* L12 NbCo3 (Pm-3m), -3% biaxial strain in the (001) plane: PBEsol average volume per atom 11.2 Å³/atom
* La2ScAlO6 (#87): PW91 CBM effective mass 0.73 m0
* FeMn3 (Pmmm): PBEsol (remark: doubtful) computed energy band gap 0.00 eV
* SnSi9 (I-4m2): LDA (remark: doubtful: it includes the strain energy of another functional's geometry) formation energy from the elements 0.06 eV atom⁻¹